Calculated properties

hydroxylated α-cristobalite SiO2(101) (single silanols, 4.9 OH/nm²), band of the Hf-O stretch of O bonded to Hf and La (mixed with the motion of the slab's own bonds; one mode per cell) at the reacting site after the step La-O-H* + Hf(NMe2)4 → La-O-Hf(NMe2)3* + HNMe2 (earlier: LaCp3 binds at O-H and loses Cp as CpH, then H2O replaces the grafted group's Cp with OH, releasing CpH (twice)), A_cell = 1.6 nm²
functional: rev-vdW-DF2
remark: other bonds also changed, which the equation doesn't show; the product may have lower forms
mean length of the stretching bonds: 1.895 Å